Calculated properties

- regular Si-Si bond with added F near the interface of SiO2 on Si0.5Ge0.5(001) strained to Si, 1.6 Å into the Si0.5Ge0.5 from interface 1: DFT-HSE06 (remark: one site in one model; the passivant doesn't stay bonded at the defect; its depth differs with its charge; this method missed its lab check) isotropic Ge-73 hyperfine coupling of the atom with the most spin (charge state 0) -64.9 MHz